Calculated properties

Within harmonic transition-state theory on RPBE//rev-vdW-DF2, the reaction HCOOH* → HCO* + OH* on Ru(10-15) precovered with 1.2 dmpd per nm² (1.69 nm² cell, dmpd: 2,4-dimethylpentadienyl) (remark: any barrier to entering the layer is left out) is found to have a log₁₀ of the reaction probability per gas-surface collision at 300 °C, without blocking by the layer of -4.1.
Within HSE06, a Sb$_{Hf}$ center in HfZrO$_{4}$ (Pc, no. 7) (polar orthorhombic phase, Hf and Zr in alternate (001) planes, charge 0, spin 1/2, about C1 symmetry, nucleus: Hf with 7 O at 2.06 to 2.26 Å, 3.69 Å from the atom with the most spin) (remark: this charge is never the stable one; the isotropic part lacks core polarization) is found to have a smallest-magnitude principal value of the ¹⁷⁷Hf hyperfine tensor of 3.40 MHz, a ¹⁷⁷Hf principal hyperfine coupling constant (middle by magnitude) of 3.77 MHz and a ¹⁷⁷Hf A-tensor eigenvalue of largest magnitude of 5.52 MHz.
Zn on Hf's site in HfSiO4 (I41/amd) (charge -1, spin 1/2, about Cs symmetry, nucleus: O with 1 Si at 1.63 Å and 2 Hf at 2.12 to 2.30 Å, 2.64 Å from the atom with the most spin, mean of 2 alike) was studied in HSE06 (remark: this charge is never the stable one), where its p-projected spin magnetization within the atom's PAW sphere equals 0.039 electrons.
S diffusion along the coincidence interface of Ir(111) with Ti-terminated TiN(111) (matched at 16:13 surface cells, rotated by 13.9°, TiN strained by 0.8% and 0.8%) was studied in PBEsol (remark: the same calculation in r2SCAN missed its lab check; an idealized interface), where its S_Ir–V_Ir pair migration barrier along [$\bar{1}$01] equals 3.38 eV, its S_Ir–V_Ir pair migration barrier along [1$\bar{2}$1] equals 3.38 eV, its E$_{m}$(S_i) along [$\bar{1}$01], interstitial or interstitialcy equals 2.45 eV and its E$_{m}$(S_i) along [1$\bar{2}$1], interstitial or interstitialcy equals 2.45 eV.
Zr$_{In}$–Zn$_{In}$ in bixbyite In$_{2}$O$_{3}$ (in its lowest form at each charge) was studied in HSE06 (remark: not checked against measurements), where its change in defect formation energy at -1.5% volumetric strain under hydrostatic deformation, charge state 0 equals -76 meV, its change in defect formation energy at +1.5% volumetric strain under hydrostatic deformation, charge state 0 equals 71 meV, its change in defect formation energy at -2% biaxial strain in the (001) plane, most favorable orientation, charge state 0 equals -134 meV, its change in defect formation energy at +2% biaxial strain in the (001) plane, most favorable orientation, charge state 0 equals 61 meV, its E$_{form}$(ε = -1%) − E$_{form}$(ε = 0), uniaxial σ ∥ [110], q = 0, lowest-energy orientation equals -31 meV and its E$_{form}$(ε = +1%) − E$_{form}$(ε = 0), uniaxial σ ∥ [110], q = 0, lowest-energy orientation equals 11 meV.
Within ωB97M-V/SMD//B3LYP-D4, the aqueous Al–As oxidation reaction between Br$_{2}$ and the Al(OH)$_{2}$(H$_{2}$O)–AsH$_{2}$ molecular cluster model of AlAs (3 further explicit waters, etchant at 1 mol/L, multistep oxidation) (remark: this method missed its lab check; no saddle was found, so a constrained structure stands in for it; includes the metal's uptake of water; the metal may hold too few waters) is found to have an electronic energy of the first transition state relative to the separated reactants (As-Br forms and Br-Br breaks) of -62.7 kJ/mol and an electronic energy of transition state 2, where the arsenic–oxygen bond forms, relative to infinitely separated reactants of -287.1 kJ mol⁻¹.
Hf$_{Zr}$–F$_{O}$ in monoclinic ZrO$_{2}$ (charge 0, spin 1/2, on the O site with 3 Zr at a mean 2.09 Å, about C1 symmetry, nucleus: Zr with 7 O at 2.07 to 2.26 Å, 3.39 Å from the atom with the most spin) was studied in PBEsol on HSE06 geometries (remark: hardly checked against measurements for such a metal; the orbital term is left out, and may be large; the isotropic part lacks core polarization), where its axial hyperfine parameter b of ⁹¹Zr (defined by A∥ = a + 2b) equals 1.43 MHz.
Within r2SCAN+rVV10, the reaction B-O + HCl → B-Cl + H-O of one molecule with one B-O bond in B-doped silica glass with B/Si = 4/15 (simulated as Si$_{30}$B$_{8}$O$_{72}$) (at one 1.36 Å bond picked as typical, with the attacked B bonded to 3 O, and the leaving O to 1 B and 1 Si at an angle of 143° to the bond, at the transition state) (remark: the glass is a bond-switching model; the highest of 2 saddles) is found to have a Bader effective charge of the B being attacked of 2.37 e, a q$_{Bader}$(leaving O) of -1.55 e, a net Bader charge on the reacting molecule's Cl of -0.62 e and a Bader charge q(H) of the transferred atom of 0.61 e.
An In atom (bonded to 6 O; 3.47 Å from the defect) at interstitial H (charge -1; as H on metal; nearest metals Ga at 1.6 Å, In at 2.0 Å, Zn at 3.0 Å, Ga at 3.1 Å and In at 3.5 Å) in amorphous In-Ga-Zn oxide (In:Ga:Zn = 2:3:1) was studied in LAK on r2SCAN geometries (remark: such values missed their lab check, which had only other elements; a learned potential made the glass; usually not the lowest form at this charge; includes a lasting rearrangement of the glass), where its ¹¹⁵In quadrupole coupling C_Q (eQV_zz/h) equals 172 MHz.
a short-circuited TiN(111)/Hf$_{0.5}$Zr$_{0.5}$O$_{2}$(001)/TiN(111) capacitor with a polar Pca2_1 film and Ti-terminated electrodes (8 cation planes thick, ordered alloy, rock-salt TiN strained to fit the film, abrupt single-domain model, polarization counted from cubic fluorite, with Al in place of the metal of the electrode's first plane at its top interface, at the top electrode) was studied in PBEsol on r2SCAN+rVV10 geometries (remark: the same calculation in r2SCAN+rVV10 missed its lab check; electrons in the film probably pin an interface's barrier; includes any change in the interface's bonding), where its Δφ$_{Bn}$ on switching P from pointing toward the electrode to pointing away from it equals 0.42 eV.
Within HSE06 on r2SCAN geometries, an O atom (bonded to 1 In, 1 Ga and 2 Zn; 3.65 Å from the defect) at interstitial H (charge +1; as a hydroxyl; nearest metals Zn at 2.4 Å, In at 2.5 Å, In at 2.6 Å, In at 2.7 Å and In at 3.0 Å) in amorphous oxide with a metal composition of In:Ga:Zn = 5:1:6 (remark: such values missed their lab check; a learned potential made the glass; the structure isn't a minimum in HSE06) is found to have a ¹⁷O C_Q of -1.83 MHz.
Within LAK on r2SCAN geometries, an O atom (bonded to 1 In and 3 Zn; 3.68 Å from the defect) at interstitial H (charge +1; as a hydroxyl; nearest metals Zn at 2.2 Å, Zn at 2.3 Å, Zn at 2.5 Å, Zn at 2.7 Å and Zn at 2.7 Å) in amorphous oxide of In and Zn in the atomic ratio 1:3 (remark: such values missed their lab check; a learned potential made the glass) is found to have a ¹⁷O C_Q of 3.01 MHz.